Computed values

Fe3Mn2Ni3Pt2 (P4mm)
functional: r²SCAN
remark: not the ground state
density of states within about 0.4 eV of the Fermi level: 0.725 states/eV per atom
spin polarisation near the Fermi level: -56.92 %
largest spin moment on one atom: 4.072 μB

GeNiY (Pnma), neutral boron in an interstitial position, simulation box of 24 atoms
functional: r²SCAN
density of states within about 0.4 eV of the Fermi level: 0.465 states/eV per atom

Ta2MoSi2C5 (P3m1), B substituting for Si (site 1 of 2), 1 in 8
functional: HSE06
density of states within about 0.4 eV of the Fermi level: 0.338 states/eV per atom

BaIr2Sn2 (Cmme), gallium replacing tin (4-fold site), 1 in every 12 substituted
functional: HSE06
density of states within about 0.4 eV of the Fermi level: 0.425 states/eV per atom

CScSnZr (P-6m2), nitrogen replacing carbon, 1 in every 8 substituted
functional: rMS-RPBEl
density of states within about 0.4 eV of the Fermi level: 0.335 states/eV per atom

AuIn3Sr2 (Cm)
functional: optB88-vdW
density of states within about 0.4 eV of the Fermi level: 0.471 states/eV per atom

CuNi3O (Pm-3m), cadmium replacing copper, 1 in every 8 substituted
functional: r²SCAN
density of states within about 0.4 eV of the Fermi level: 0.964 states/eV per atom

BiTi7 (I4/mmm), scandium replacing titanium (next to 4 Bi and 8 Ti), 1 in every 28 substituted
functional: HSE06
density of states within about 0.4 eV of the Fermi level: 0.735 states/eV per atom